Calculated properties

[GGA-PBEsol] Al3In (I4/mmm), neutral Al-site vacancy (VAl) (site 1 of 2), 36-atom cell: density of states N(E) averaged over approximately EF ± 0.4 eV = 0.443 states/eV per atom
[LDA (VWN)] TaTi2Si3C6 (P3m1), N-on-C substitution (NC) (site 5 of 6), 16.7% N (remark: doubtful): density of states N(E) averaged over approximately EF ± 0.4 eV = 0.195 states/eV per atom